Computed values

When GeTe7Se8O32 (space group P1) is calculated with r2SCANh, the computed band gap with spin-orbit coupling is 3.99 eV, the density is 4.69 g/cm³ and the energy above competing phases is 26 meV/atom. We ran DFT-HSE06 on Sc15GaTa16O64 (space group C2) and found that its computed band gap with spin-orbit coupling is 5.65 eV. When Rh8Ag7NaS16 (space group Cm) is calculated with r2SCANh, the computed band gap with spin-orbit coupling is 1.46 eV, the density is 5.69 g/cm³ and the energy above competing phases is 19 meV/atom. When Ti16CdSr7Ba8O48 (space group I4mm) is calculated with r2SCANh, the computed band gap with spin-orbit coupling is 3.12 eV, the density is 5.63 g/cm³ and the energy above competing phases is 21 meV/atom. When Au31CuS16 (space group R-3m) is calculated with B3LYP, the computed band gap with spin-orbit coupling is 2.91 eV, the density is 8.85 g/cm³ and the energy above competing phases is 0 meV/atom. We ran DFT-HSE06 on BiSc15In32O72 (space group P3) and found that its computed band gap with spin-orbit coupling is 2.66 eV. We ran r2SCANh on Al7GaTe16O44 (space group P1) and found that its computed band gap with spin-orbit coupling is 3.97 eV, its density is 5.11 g/cm³ and its energy above competing phases is 1 meV/atom. We ran DFT-HSE06 on (NS2)7(NTeS)(AsF6)8 (space group Cm) and found that its computed band gap with spin-orbit coupling is 1.92 eV. When Al15C8SbS8 (space group C2) is calculated with r2SCANh, the computed band gap with spin-orbit coupling is 0.46 eV, the density is 2.94 g/cm³ and the energy above competing phases is 134 meV/atom. When Nb7Ga8PO32 (space group Cm) is calculated with r2SCANh, the computed band gap with spin-orbit coupling is 4.63 eV, the density is 5.02 g/cm³ and the energy above competing phases is 64 meV/atom. When Al16BeMg7Ge8N32 (space group I-42m) is calculated with r2SCANh, the computed band gap with spin-orbit coupling is 4.75 eV, the density is 3.94 g/cm³ and the energy above competing phases is 45 meV/atom. We ran r2SCANh on Sn7Ti16HfO48 (space group C2/m) and found that its computed band gap with spin-orbit coupling is 3.39 eV, its density is 5.49 g/cm³ and its energy above competing phases is 47 meV/atom.